{"compound": "monoclinic Zr2Sn2S7Se", "space_group": "Pm", "method": "HSE06+D3", "average layer-to-layer distance [Å]": 6.098}